DFT results

TiZr₅O₆ [P6̄] | HSE | highest zone-centre vibration of the computed cell 557.5 cm⁻¹ | energy of mixing from TiO and ZrO in the P-62m structure 21.58 meV/atom